formula, space group, case, lab value, functional, result
Ti5In11, P4mm, "Zn substituting for In (site 6 of 7), 1 in 22", -, r2SCAN meta-GGA, N(E) within ~0.4 eV of EF 0.510 states/eV per atom
Ga₄Cu₄Ca₃, "I-43m, #217", "Pt atom occupying a Cu lattice site, 1 in every 16 substituted", -, r2SCAN meta-GGA, N(E) within ~0.4 eV of EF 0.427 states/eV per atom
RuSrO₃, "R-3c, #167", -, "RuSrO3 (perovskite, Pnma): ordered moment 1.4 μB (for Ru, neutron diffraction)", r2SCAN meta-GGA, N(E) within ~0.4 eV of EF 0.282 states/eV per atom; electron spin polarization in an energy window around EF -88.78 %; maximum site-projected spin moment 1.254 μB
InZnCo₄Mn₂, "P4/mmm, #123", -, -, HSE06 hybrid DFT, N(E) within ~0.4 eV of EF 0.377 states/eV per atom; electron spin polarization in an energy window around EF -40.50 %; maximum site-projected spin moment 3.825 μB
Hf₅Si₃, "P6₃/mcm, #193", "Sb atom occupying a Hf lattice site (15-fold site), 1 in every 20 substituted", -, AM05, N(E) within ~0.4 eV of EF 0.572 states/eV per atom
GaAu₂Sr₅, "Fmmm, #69", -, -, rev-vdW-DF2, N(E) within ~0.4 eV of EF 0.765 states/eV per atom
Nb₄Ta₄CN₃, "P3m1, #156", "neutral N monovacancy (site 2 of 3), supercell of 48 atoms", -, r2SCAN+SOC, N(E) within ~0.4 eV of EF 0.466 states/eV per atom
Sn₂Cu₉Mg, "C2/m, #12", -, -, DFT (PBEsol), N(E) within ~0.4 eV of EF 0.340 states/eV per atom